Computed values

Ni2B (Pnma), (010) surface, 9.6 Å film
functional: DFT (PBEsol)
electronic density of states near the Fermi level (within about 0.2 eV): 0.548 states/eV per atom

Ag6GeSO8 (I41/amd), Mg substituting for Ag (4-fold site), 1 in 12
functional: HSE06 hybrid DFT
theoretical gap between the highest occupied and lowest unoccupied levels: 0.000 eV

tetragonal Pd4Ti (I4/m, No. 87)
functional: r2SCAN meta-GGA
volume per atom: 14.9 Å^3/atom

AgCd2AlSe4 (I-42m), (100) surface, 6.0 Å film
functional: HSE06 hybrid DFT
average nearest-neighbor distance: 2.430 Å
slab thickness between the outermost nuclei: 6.156 Å
minimum interatomic distance: 2.324 Å

tetragonal ordered LaIr2As0.5P1.5 (P-4m2, No. 115), Pb-on-As substitution (Pb_As), 1 in every 4 substituted
functional: DFT (PBEsol)
electronic density of states near the Fermi level (within about 0.4 eV): 0.492 states/eV per atom

orthorhombic Ti3W (Cmcm, No. 63), (001)-oriented surface, 6.6 Å thick film
functional: HSE12s
remark: doubtful: it includes the strain energy of another functional's geometry
surface energy: 2.34 J m⁻²

Rh2O3(II)-type iron sesquioxide, (100)-oriented surface, 10.3 Å thick film
functional: DFT (PBEsol)
remark: doubtful
surface energy: 1.02 J m⁻²
experiment: Fe2O3 (R-3c): mean surface energy 1.35 J/m² (300 K)

orthorhombic AuPd2Zr2 (Cmcm, No. 63), (001)-oriented surface, 9.7 Å thick film
functional: r2SCAN meta-GGA
average nearest-neighbor distance: 2.729 Å
slab thickness between the outermost nuclei: 7.359 Å
minimum interatomic distance: 2.678 Å

tetragonal Al2CuHf (P4/mmm, No. 123), Zr-on-Hf substitution (Zr_Hf), 1 in every 8 substituted
functional: DFT (PBEsol)
electronic density of states near the Fermi level (within about 0.4 eV): 0.377 states/eV per atom

chromium diphosphide, film with its surfaces parallel to the (100) planes, approximately 7 Å thick
functional: WC
electronic density of states near the Fermi level (within about 0.2 eV): 0.540 states/eV per atom

CrMn2Ni5 (I4/mmm)
functional: DFT (PBEsol)
remark: doubtful
bulk modulus B_0: 198 GPa

CaMgTeSO8 (P3m1)
functional: HSE06 hybrid DFT
remark: doubtful: it includes the strain energy of another functional's geometry
ΔE_mix vs. P-3m1 CaMgS2O8 and P-3m1 CaMgTe2O8: 54.48 meV per atom

Ga2SeS (R3m)
functional: DFT-LDA
remark: doubtful
electron effective mass m*: 0.34 m_e

Pt3Ag4 (R3)
functional: DFT (PBEsol)
electronic density of states near the Fermi level (within about 0.4 eV): 0.667 states/eV per atom

cubic CoGaMnNb (F-43m, No. 216), neutral Mn-site vacancy (V_Mn), calculated in a cell of 32 atoms
functional: DFT (PBEsol)
remark: doubtful: the average over energy may be far from the value at the Fermi level itself, and can even change the other way
electronic density of states near the Fermi level (within about 0.4 eV): 0.691 states/eV per atom

Hf2ZrCo3 (P4/mmm), (110) surface, 8.8 Å film
functional: HSE06 hybrid DFT
electronic density of states near the Fermi level (within about 0.2 eV): 0.490 states/eV per atom
DOS spin polarization near E_F: 11.26 %